Relaxed structures from a DFT study of W on Si's site at the perfect screw dislocation in Si (Fd-3m)

They can include metastable forms and reference structures, such as a clean host or a free molecule. Learned potentials proposed many of the starting structures, and made any amorphous part.

The defect in the dipole's cell (Si575W, charge -1, net moment 3 μB), relaxed in r2SCAN:
576
Lattice="20.3435 -18.8596 1.9249 19.8426 18.8596 -1.9245 0 0 15.3992" pbc="T T T"
Si 28.893 9.818 -0.964
Si 13.283 8.966 -0.686
Si 26.658 9.081 -0.723
Si 13.281 6.61 -0.619
Si 24.411 13.013 -0.575
Si 17.768 5.877 -0.451
Si 24.444 5.93 -0.513
Si 19.974 9.042 -0.487
Si 15.502 9.776 -0.55
Si 22.195 9.847 -0.528
Si 15.498 12.136 -0.526
Si 22.188 12.206 -0.485
Si 24.487 3.573 -0.36
Si 19.986 6.685 -0.437
Si 17.717 12.938 -0.449
Si 22.266 2.768 -0.276
Si 17.803 3.523 -0.306
Si 17.694 15.294 -0.329
Si 19.907 16.107 -0.303
Si 19.843 18.46 -0.065
Si 15.741 0.364 -0.02
Si 22.302 0.414 -0.037
Si 39.047 0.388 -0.009
Si 13.576 -0.452 0.052
Si 26.665 -0.408 0.08
Si 5.595 0.443 0.073
Si 31.992 2.807 0.136
Si 34.35 3.472 0.273
Si 24.64 -3.52 0.416
Si 13.507 -2.811 0.359
Si 28.796 0.41 0.439
Si 5.485 2.787 0.351
Si 11.321 -3.701 0.64
Si 26.86 -2.728 0.573
Si 7.719 3.508 0.606
Si 11.307 -6.02 0.712
Si 7.711 5.883 0.703
Si 29.14 -6.67 0.848
Si 30.002 6.664 0.83
Si 29.142 -9.035 0.923
Si 30.008 9.022 0.915
Si 9.055 -6.684 1.037
Si 9.925 9.016 0.975
Si 9.926 6.652 1.053
Si 31.355 -5.897 1.186
Si 27.756 5.991 1.189
Si 12.161 9.762 1.194
Si 25.544 9.855 1.247
Si 31.339 -3.52 1.275
Si 25.543 12.219 1.302
Si 6.764 -2.662 1.372
Si 12.212 2.678 1.354
Si 27.643 3.672 1.382
Si 14.413 5.844 1.352
Si 16.636 6.646 1.448
Si 23.327 6.708 1.423
Si 16.626 9.002 1.391
Si 23.318 9.066 1.381
Si 18.847 9.808 1.436
Si 14.37 12.932 1.377
Si 4.544 -3.483 1.494
Si 33.557 -2.756 1.492
Si 14.434 3.486 1.501
Si 21.108 5.905 1.497
Si 18.836 12.164 1.47
Si 21.055 12.97 1.462
Si 10.29 -0.549 1.602
Si 25.494 2.775 1.618
Si 21.145 3.548 1.638
Si 21.026 15.324 1.593
Si 33.426 -0.395 1.737
Si 18.93 2.737 1.653
Si 2.192 0.418 1.893
Si 12.409 0.354 1.886
Si 18.996 0.385 1.92
Si 25.493 0.416 1.902
Si 35.666 0.375 1.871
Si 16.789 -0.432 1.963
Si 23.33 -0.393 1.953
Si 6.678 -0.337 2.02
Si 19.147 -16.119 2.16
Si 21.36 -15.307 2.189
Si 21.275 -3.547 2.221
Si 16.834 -2.786 2.19
Si 35.549 2.722 2.158
Si 21.341 -12.952 2.321
Si 16.859 -12.227 2.35
Si 19.082 -6.706 2.338
Si 14.621 -3.593 2.289
Si 23.485 -2.735 2.276
Si 4.358 3.574 2.276
Si 14.632 -13.033 2.427
Si 23.56 -12.15 2.402
Si 16.862 -9.869 2.409
Si 23.561 -9.793 2.439
Si 19.085 -9.063 2.373
Si 14.628 -5.949 2.414
Si 21.3 -5.901 2.354
Si 31.112 3.477 2.437
Si 25.787 -6.633 2.524
Si 10.156 -2.773 2.508
Si 12.403 -9.103 2.607
Si 25.782 -8.988 2.582
Si 12.413 -6.752 2.622
Si 28.035 -3.505 2.609
Si 28.024 -5.87 2.717
Si 8.819 2.868 2.653
Si 31.124 5.835 2.681
Si 28.776 0.531 2.915
Si 8.712 0.562 2.927
Si 28.886 9.827 2.896
Si 7.934 -5.865 3.031
Si 11.062 5.849 3.047
Si 32.504 -6.745 3.106
Si 7.946 -3.497 3.149
Si 28.9 2.853 3.149
Si 30.243 -2.771 3.233
Si 11.068 3.483 3.186
Si 13.287 6.634 3.236
Si 26.655 6.714 3.171
Si 13.278 8.996 3.167
Si 26.657 9.073 3.152
Si 15.503 9.785 3.295
Si 22.192 9.839 3.321
Si 15.493 12.143 3.313
Si 24.407 13.002 3.264
Si 34.693 -3.563 3.411
Si 17.762 5.87 3.398
Si 24.433 5.932 3.353
Si 19.981 6.677 3.411
Si 19.971 9.035 3.361
Si 22.185 12.197 3.362
Si 17.713 12.946 3.398
Si 36.912 -2.773 3.529
Si 3.393 -2.716 3.474
Si 15.576 2.698 3.485
Si 17.794 3.513 3.542
Si 24.421 3.578 3.531
Si 17.687 15.303 3.517
Si 19.9 16.112 3.547
Si 22.225 2.765 3.608
Si 36.857 -0.417 3.743
Si 3.241 -0.375 3.807
Si 26.746 -0.357 3.785
Si 15.613 0.355 3.838
Si 32.48 0.368 3.819
Si 39.067 0.39 3.807
Si 19.827 18.463 3.802
Si 13.387 -0.46 3.934
Si 20.101 -0.406 3.879
Si 5.407 0.437 3.89
Si 22.289 0.413 3.864
Si 22.49 -16.092 4.085
Si 17.959 -15.346 4.084
Si 17.95 -3.573 4.132
Si 20.161 -2.759 4.117
Si 13.492 -2.805 4.208
Si 30.381 -0.563 4.185
Si 5.475 2.796 4.199
Si 34.491 3.485 4.195
Si 17.988 -12.991 4.252
Si 24.685 -12.932 4.329
Si 20.212 -12.185 4.252
Si 20.21 -9.828 4.3
Si 22.434 -9.024 4.349
Si 15.749 -6.733 4.327
Si 22.432 -6.665 4.304
Si 17.967 -5.929 4.256
Si 24.632 -3.498 4.263
Si 32.263 2.695 4.296
Si 13.516 -12.254 4.406
Si 15.745 -9.091 4.352
Si 24.654 -5.859 4.405
Si 26.851 -2.683 4.392
Si 26.908 -12.153 4.506
Si 13.526 -9.9 4.486
Si 26.909 -9.798 4.522
Si 11.265 -5.905 4.547
Si 11.26 -3.529 4.454
Si 7.66 3.684 4.491
Si 7.67 6.002 4.569
Si 29.146 -6.691 4.704
Si 30.012 6.65 4.681
Si 29.139 -9.048 4.772
Si 9.93 9.021 4.827
Si 30.014 9.013 4.759
Si 9.047 -6.669 4.898
Si 9.923 6.664 4.899
Si 31.399 -6.025 5.021
Si 27.799 5.884 5.05
Si 31.408 -3.705 5.093
Si 12.16 9.771 5.07
Si 25.53 9.874 5.096
Si 6.772 -2.695 5.193
Si 12.225 2.649 5.234
Si 27.809 3.508 5.191
Si 14.414 5.832 5.201
Si 16.626 9.004 5.238
Si 23.311 9.069 5.236
Si 25.529 12.229 5.154
Si 14.383 12.907 5.239
Si 4.549 -3.5 5.332
Si 16.636 6.643 5.298
Si 23.316 6.712 5.281
Si 18.848 9.808 5.284
Si 18.838 12.167 5.315
Si 21.059 12.975 5.308
Si 33.593 -2.806 5.356
Si 8.693 0.531 5.449
Si 25.581 2.784 5.438
Si 14.447 3.47 5.358
Si 21.099 5.908 5.351
Si 21.034 15.333 5.437
Si 18.911 2.737 5.513
Si 21.118 3.554 5.508
Si 33.66 -0.445 5.644
Si 6.572 -0.371 5.725
Si 25.675 0.438 5.718
Si 35.827 0.362 5.736
Si 16.783 -0.435 5.77
Si 23.455 -0.377 5.797
Si 2.192 0.418 5.787
Si 18.972 0.385 5.752
Si 12.309 0.323 5.88
Si 19.125 -16.119 5.972
Si 21.35 -15.314 6.017
Si 16.826 -2.786 6.032
Si 35.667 2.704 6.047
Si 14.616 -3.596 6.135
Si 21.288 -3.533 6.075
Si 23.503 -2.721 6.133
Si 4.351 3.574 6.123
Si 21.344 -12.959 6.165
Si 16.869 -12.216 6.204
Si 23.565 -12.157 6.25
Si 19.091 -9.054 6.226
Si 19.089 -6.697 6.191
Si 21.309 -5.89 6.206
Si 14.646 -13.018 6.295
Si 16.869 -9.858 6.263
Si 23.561 -9.801 6.287
Si 14.629 -5.951 6.256
Si 12.402 -9.094 6.432
Si 25.789 -9.02 6.424
Si 12.405 -6.736 6.425
Si 25.784 -6.658 6.366
Si 28.008 -3.508 6.427
Si 8.825 2.753 6.359
Si 31.125 3.478 6.386
Si 10.166 -2.883 6.501
Si 31.133 5.848 6.543
Si 28.01 -5.874 6.557
Si 30.373 -0.583 6.69
Si 28.892 9.815 6.742
Si 10.272 -0.577 6.778
Si 7.917 -5.861 6.891
Si 30.259 -2.893 6.941
Si 11.044 5.843 6.89
Si 32.504 -6.735 7.005
Si 7.916 -3.495 7.028
Si 11.034 3.476 7.008
Si 26.658 6.726 6.976
Si 13.285 8.963 7.014
Si 26.657 9.076 6.975
Si 28.936 2.773 7.132
Si 13.282 6.608 7.08
Si 15.504 9.773 7.149
Si 24.407 13.019 7.121
Si 24.445 5.929 7.194
Si 19.973 9.043 7.215
Si 22.194 9.849 7.175
Si 15.502 12.131 7.173
Si 22.185 12.208 7.215
Si 34.713 -3.603 7.272
Si 3.409 -2.714 7.314
Si 17.768 5.879 7.252
Si 19.986 6.685 7.268
Si 17.72 12.935 7.25
Si 36.92 -2.786 7.392
Si 15.594 2.708 7.351
Si 22.262 2.77 7.445
Si 17.807 3.525 7.41
Si 24.479 3.575 7.364
Si 17.697 15.29 7.373
Si 19.908 16.107 7.397
Si 32.42 0.317 7.533
Si 36.878 -0.436 7.648
Si 19.847 18.459 7.637
Si 3.366 -0.371 7.664
Si 20.086 -0.401 7.708
Si 15.742 0.365 7.684
Si 22.292 0.415 7.671
Si 39.065 0.386 7.683
Si 13.576 -0.452 7.755
Si 26.678 -0.367 7.751
Si 5.593 0.443 7.77
Si 22.48 -16.088 7.93
Si 18.034 -15.338 7.946
Si 17.945 -3.564 7.979
Si 20.157 -2.753 7.963
Si 28.799 0.545 8.021
Si 5.48 2.787 8.045
Si 34.545 3.473 8.039
Si 18.006 -12.984 8.101
Si 20.225 -12.18 8.098
Si 20.219 -9.824 8.148
Si 17.965 -5.921 8.106
Si 24.648 -3.505 8.112
Si 13.507 -2.811 8.06
Si 32.334 2.647 8.146
Si 24.685 -12.931 8.187
Si 15.748 -9.083 8.205
Si 22.44 -9.021 8.196
Si 15.745 -6.726 8.179
Si 22.437 -6.664 8.153
Si 13.522 -12.233 8.267
Si 13.52 -9.868 8.336
Si 24.66 -5.864 8.25
Si 11.321 -3.701 8.34
Si 26.869 -2.697 8.26
Si 7.715 3.507 8.302
Si 26.902 -12.132 8.403
Si 26.906 -9.782 8.399
Si 11.307 -6.02 8.412
Si 7.709 5.882 8.402
Si 29.143 -6.678 8.547
Si 30.029 6.669 8.547
Si 29.142 -9.04 8.623
Si 30.027 9.03 8.617
Si 9.055 -6.685 8.74
Si 9.924 9.013 8.675
Si 9.925 6.649 8.753
Si 31.361 -5.915 8.884
Si 27.776 6.019 8.891
Si 12.161 9.756 8.895
Si 25.543 9.868 8.939
Si 31.356 -3.545 8.976
Si 27.81 3.703 9.03
Si 25.541 12.228 8.995
Si 6.761 -2.66 9.071
Si 12.209 2.678 9.055
Si 14.412 5.845 9.054
Si 16.634 6.648 9.15
Si 23.331 6.71 9.128
Si 16.625 9.005 9.094
Si 23.321 9.069 9.083
Si 18.846 9.809 9.138
Si 14.378 12.911 9.088
Si 4.54 -3.479 9.191
Si 33.593 -2.832 9.196
Si 14.43 3.487 9.204
Si 21.114 5.906 9.201
Si 18.835 12.165 9.173
Si 21.053 12.972 9.163
Si 10.288 -0.547 9.3
Si 25.619 2.805 9.299
Si 21.024 15.326 9.296
Si 18.95 2.741 9.37
Si 21.174 3.55 9.367
Si 33.505 -0.499 9.454
Si 23.354 -0.374 9.649
Si 35.717 0.349 9.575
Si 2.194 0.418 9.593
Si 12.408 0.354 9.587
Si 19.002 0.389 9.629
Si 25.522 0.443 9.59
Si 16.793 -0.427 9.668
Si 6.674 -0.335 9.719
Si 19.17 -16.12 9.836
Si 21.375 -15.304 9.875
Si 21.286 -3.536 9.92
Si 16.838 -2.781 9.892
Si 35.704 2.698 9.893
Si 21.344 -12.95 10.018
Si 19.09 -6.699 10.037
Si 14.625 -3.587 9.991
Si 23.497 -2.72 9.973
Si 4.357 3.575 9.974
Si 14.659 -13.024 10.141
Si 16.881 -12.219 10.054
Si 23.562 -12.148 10.1
Si 16.875 -9.861 10.112
Si 23.563 -9.791 10.138
Si 19.096 -9.056 10.074
Si 14.634 -5.942 10.115
Si 21.308 -5.892 10.053
Si 25.79 -6.63 10.221
Si 10.155 -2.771 10.207
Si 31.262 3.475 10.243
Si 12.417 -9.089 10.312
Si 25.783 -8.985 10.28
Si 12.419 -6.74 10.323
Si 28.044 -3.499 10.296
Si 28.026 -5.866 10.411
Si 8.813 2.868 10.352
Si 31.17 5.846 10.394
Si 28.823 0.577 10.546
Si 8.71 0.562 10.626
Si 28.898 9.839 10.593
Si 7.934 -5.86 10.729
Si 11.059 5.849 10.747
Si 32.508 -6.754 10.81
Si 7.946 -3.492 10.847
Si 26.662 9.105 10.841
Si 30.255 -2.776 10.915
Si 29.03 2.876 10.861
Si 11.062 3.482 10.885
Si 13.285 6.634 10.937
Si 26.658 6.758 10.856
Si 13.277 8.996 10.871
Si 15.502 9.783 11.002
Si 22.193 9.842 11.02
Si 15.493 12.14 11.028
Si 24.407 13.003 10.963
Si 34.708 -3.594 11.133
Si 17.762 5.872 11.098
Si 24.456 5.94 11.052
Si 19.982 6.68 11.111
Si 19.971 9.036 11.061
Si 22.185 12.2 11.062
Si 17.713 12.943 11.104
Si 36.92 -2.786 11.237
Si 3.391 -2.715 11.175
Si 15.575 2.7 11.185
Si 17.793 3.515 11.243
Si 17.686 15.299 11.229
Si 22.322 2.779 11.321
Si 24.561 3.59 11.251
Si 19.899 16.11 11.254
Si 3.238 -0.375 11.51
Si 36.872 -0.432 11.464
Si 26.792 -0.331 11.458
Si 32.528 0.306 11.463
Si 15.613 0.358 11.539
Si 39.078 0.384 11.517
Si 19.825 18.461 11.516
Si 13.387 -0.457 11.634
Si 20.126 -0.394 11.581
Si 5.405 0.438 11.591
Si 22.322 0.425 11.568
Si 22.49 -16.092 11.783
Si 18.061 -15.345 11.793
Si 17.961 -3.564 11.831
Si 20.174 -2.748 11.817
Si 30.397 -0.559 11.828
Si 13.494 -2.801 11.908
Si 5.47 2.797 11.901
Si 34.6 3.475 11.866
Si 18.005 -12.989 11.958
Si 24.684 -12.932 12.029
Si 20.224 -12.179 11.955
Si 20.22 -9.822 12.002
Si 22.442 -9.016 12.049
Si 15.759 -6.724 12.027
Si 22.44 -6.657 12.003
Si 17.977 -5.92 11.956
Si 24.647 -3.484 11.957
Si 32.451 2.59 12.033
Si 13.549 -12.239 12.118
Si 15.761 -9.081 12.054
Si 24.663 -5.849 12.103
Si 26.868 -2.665 12.079
Si 26.908 -12.152 12.205
Si 13.544 -9.886 12.189
Si 26.909 -9.798 12.221
Si 11.268 -5.896 12.247
Si 11.261 -3.522 12.153
Si 7.656 3.685 12.192
Si 7.669 6.003 12.269
Si 29.144 -6.688 12.4
Si 30.051 6.668 12.401
Si 29.138 -9.046 12.47
Si 9.928 9.025 12.527
Si 30.032 9.032 12.452
Si 9.052 -6.66 12.594
Si 9.921 6.666 12.598
Si 31.397 -6.024 12.718
Si 27.814 5.971 12.726
Si 31.406 -3.706 12.789
Si 12.157 9.778 12.772
Si 25.532 9.878 12.795
Si 6.772 -2.693 12.893
Si 12.22 2.649 12.931
Si 28.02 3.624 12.944
Si 14.412 5.832 12.9
Si 16.626 9.002 12.941
Si 23.314 9.072 12.932
Si 25.53 12.231 12.854
Si 14.375 12.921 12.948
Si 4.549 -3.499 13.032
Si 21.104 5.91 13.046
Si 16.634 6.643 12.998
Si 23.321 6.715 12.973
Si 18.849 9.808 12.985
Si 18.84 12.166 13.018
Si 21.061 12.974 13.01
Si 33.589 -2.808 13.059
Si 8.693 0.532 13.148
Si 14.44 3.47 13.055
Si 21.036 15.331 13.141
Si 18.924 2.739 13.2
Si 25.759 2.8 13.189
Si 21.139 3.555 13.189
Si 6.571 -0.369 13.425
Si 33.642 -0.447 13.354
Si 18.98 0.387 13.447
Si 25.75 0.447 13.427
Si 35.811 0.366 13.438
Si 16.789 -0.432 13.467
Si 23.503 -0.355 13.496
Si 2.191 0.416 13.495
W 30.578 3.417 13.547
Si 12.306 0.324 13.58
Si 19.16 -16.125 13.701
Si 21.372 -15.316 13.732
Si 16.831 -2.782 13.73
Si 14.62 -3.591 13.834
Si 21.303 -3.522 13.774
Si 23.523 -2.706 13.831
Si 35.664 2.71 13.774
Si 4.353 3.574 13.832
Si 21.348 -12.96 13.869
Si 16.874 -12.217 13.909
Si 19.097 -9.05 13.927
Si 19.095 -6.692 13.891
Si 21.316 -5.882 13.905
Si 14.654 -13.031 14.007
Si 23.568 -12.157 13.951
Si 16.876 -9.859 13.965
Si 23.562 -9.801 13.988
Si 14.634 -5.944 13.955
Si 12.413 -9.077 14.13
Si 25.789 -9.019 14.124
Si 12.412 -6.724 14.124
Si 25.784 -6.658 14.065
Si 28.004 -3.506 14.123
Si 8.824 2.754 14.058
Si 10.166 -2.881 14.201
Si 28.007 -5.871 14.254
Si 31.097 5.74 14.269
Si 30.345 -0.579 14.352
Si 10.27 -0.576 14.479
Si 7.918 -5.859 14.588
Si 30.25 -2.883 14.627
Si 11.044 5.845 14.589
Si 32.498 -6.727 14.707
Si 7.917 -3.494 14.727
Si 11.033 3.477 14.707
Si 26.656 6.734 14.676
Si 34.696 -3.582 14.987
Si 3.411 -2.717 15.017
Si 15.591 2.706 15.042
Si 36.908 -2.778 15.097
Si 28.917 2.64 15.126
Si 32.344 0.415 15.168
Si 3.369 -0.374 15.368
Si 20.093 -0.402 15.401
Si 36.853 -0.427 15.354
Si 22.483 -16.09 15.649
Si 18.034 -15.343 15.664
Si 17.946 -3.567 15.677
Si 20.159 -2.754 15.66
Si 18.005 -12.99 15.807
Si 20.223 -12.183 15.801
Si 20.217 -9.828 15.85
Si 17.962 -5.925 15.805
Si 24.686 -12.931 15.889
Si 15.736 -9.094 15.902
Si 22.437 -9.025 15.897
Si 15.741 -6.733 15.877
Si 22.432 -6.67 15.853
Si 13.474 -12.262 15.963
Si 13.507 -9.889 16.03
Si 24.654 -5.875 15.951
Si 26.902 -12.131 16.104
Si 26.906 -9.78 16.099
